Simulation summary

ordered Sn0.25Si0.75 (P-4m2, #115), ε_[110] = +1.5%, uniaxial; GFN1-xTB (tight binding); lowest zone-center optical phonon frequency (negative if imaginary): 73.82 cm-1